Calculated properties

With HSE06, we obtain for the aluminum fluoride AlF₄ in I4₁/amd, no. 141 a calculated bandgap of 7.07 eV.

With HSE06, we obtain for CsIrS₂O₈ in P1̄, no. 2 a calculated bandgap of 4.06 eV.

With HSE06, we obtain for the calcium aluminum phosphide CaAl₂P₂ in P6₃/mmc, no. 194 a calculated bandgap of 0.85 eV.

With r²SCAN, we obtain for Si₂BC₂P in Cmc2₁, no. 36 a calculated bandgap of 1.96 eV.

With r2SCAN+rVV10, we obtain for Pd4InAl in P21/m a calculated bandgap of 0.00 eV.

Calculations on ScSiTe₃ in P1̄, no. 2 with HSE06 yield a calculated bandgap of 1.53 eV.

With r²SCAN, we obtain for the strontium ruthenium silicide SrRuSi in P4/nmm, no. 129 a calculated bandgap of 0.00 eV.

Calculations on Ba₄InC₆H₄ in P3̄m1, no. 164 with r2SCAN+rVV10 yield a calculated bandgap of 0.00 eV.

Calculations on malayaite (SnCaSiO₅) with HSE06 yield a calculated bandgap of 5.41 eV.

With DD-r2SCANH, we obtain for B3ON2F in Cc a calculated bandgap of 8.08 eV.

With HSE06, we obtain for the lithium hafnium tin phosphide LiHfSnP₃ in P3̄m1, no. 164 a calculated bandgap of 0.00 eV.

With G0W0 with spin-orbit coupling, we obtain for germanium(IV) oxide (GeO₂) in Pnma, no. 62 a calculated bandgap of 5.24 eV. As measured, GeO2 (rutile, P42/mnm) has a band gap of 4.68 eV.

Calculations on the strontium iridium sulfide SrIr₂S₄ in P2₁/m, no. 11 with r2SCANh yield a calculated bandgap of 2.01 eV.

With HSE06, we obtain for SnMgRb₂Se₂S₂ in P4̄2₁m, no. 113 a calculated bandgap of 3.17 eV.

With HSE06, we obtain for Al₃ScSiC₄ in P3m1, no. 156 a calculated bandgap of 1.45 eV.

Calculations on MgTaCoZn intermetallic in F4̄3m, no. 216 with HSE06 yield a calculated bandgap of 0.88 eV.